LDA gives Mg₂SSe (P4̄m2) (+1% biaxial strain in the (100) plane) a calculated smallest direct gap of 2.487 eV.

HSE06 predicts that SrHfF₆ (Fm3̄m) has a calculated smallest direct gap of 9.282 eV.

PBEsol0 gives PtN₂O₂ (R3̄m) (+4.5% biaxial strain in the (0001) plane, other dimensions held) a calculated smallest direct gap of 4.132 eV.

r²SCAN gives Tl₂CdPbBr₆ (R3) a calculated smallest direct gap of 3.026 eV.

r²SCAN predicts that GeSi2 (P-3m1) (+1.5% biaxial strain in the (0001) plane) has a calculated smallest direct gap of 1.154 eV.

LDA (VWN) gives normal spinel MgAl₂O₄ (-4.5% uniaxial strain along [111]) a calculated smallest direct gap of 5.224 eV.

HSE06 gives Rb₄OBrI (I4mm) a calculated smallest direct gap of 1.859 eV and a hole mass (harmonic mean over directions) of 1.296 m_e.

HISS gives CsRbPtH₂ (R3m) a calculated smallest direct gap of 3.505 eV.